{"compound": "SrNi2N2", "space_group": "I4_1/amd, tetragonal", "method": "r2SCAN meta-GGA", "formation enthalpy [eV per atom]": -0.06}
{"compound": "chalcopyrite ZnSnN2", "space_group": "I-42d", "method": "r2SCAN+rVV10", "formation enthalpy [eV per atom]": -0.14}
{"compound": "Fe3CoBe16Si4", "space_group": "P-43m, cubic", "method": "r2SCAN meta-GGA", "formation enthalpy [eV per atom]": -0.15}
{"compound": "ScAs3Se6", "space_group": "C2/m, monoclinic", "method": "r2SCAN+rVV10", "formation enthalpy [eV per atom]": -0.54}